Computed values

At the GGA-PBEsol level, SrLiSn in #194 (biaxially strained by +1.5% in the (0001) plane, cell otherwise fixed) shows a mean distance to the closest neighbouring atom of 3.130 Å, a d_min(Li–first shell) of 2.977 Å and a longest Li bond length in the first coordination shell of 2.977 Å. According to GGA-PBE, LiBiO3 in R-3c (on the lattice of LiNbO3) has a mean distance to the closest neighbouring atom of 1.848 Å and an average distance from the Bi site to its 6 nearest neighbors of 2.065 Å. According to GGA-PBEsol, a sheet of ZrNCl (-1.2% biaxial strain in its plane) has a mean distance to the closest neighbouring atom of 2.276 Å, a vertical distance between the top and bottom atoms of 5.673 Å, a d_min(N–first shell) of 2.119 Å and a longest N bond length in the first coordination shell of 2.125 Å. At the GGA-PBE level, WMoAl10 in P312 (+4.5% shear strain between [11-20] and [1-100]) shows a mean distance to the closest neighbouring atom of 2.748 Å, a d_min(Mo–first shell) of 2.742 Å and a longest Mo bond length in the first coordination shell of 2.901 Å. According to GGA-PBE, willemite-II Si3N4 (applied [001]–[110] shear of +3.38%) has a mean distance to the closest neighbouring atom of 1.749 Å, a d_min(N–first shell) of 1.744 Å and a longest N bond length in the first coordination shell of 1.768 Å. According to GGA-PBEsol, PdPt3Ge4 in #6 (cell parameters taken from Ni3PdGe4) has a mean distance to the closest neighbouring atom of 2.414 Å and an average distance from the Pt site to its 10 nearest neighbors of 2.600 Å. At the GGA-PBEsol level, KMg2Ga in #216 (remark: doubtful) shows a mean distance to the closest neighbouring atom of 3.205 Å. At the GGA-PBEsol level, Pt9Al2Ge in P-3m1 (on the lattice of Ni9Al2Ge) shows a mean distance to the closest neighbouring atom of 2.482 Å and an average distance from the Pt site to its 12 nearest neighbors of 2.490 Å.